{"formula": "H-terminated Ge(100)-(2×1) (one H per dimer atom)", "case": "etch step (*Ge)GeCl3 → *GeCl + GeCl2(g) (GeCl2 leaving; once the site has reacted with 2 HCl), 1.28 nm² cell", "xc": "HSE06-D3(BJ)//r2SCAN+rVV10", "remark": "r2SCAN+rVV10 missed its lab check on desorption; may include the relief of strain in an etched pit", "reaction energy (products separated) [eV]": 1.30, "energy required to desorb the volatile reaction product [eV]": 0.73}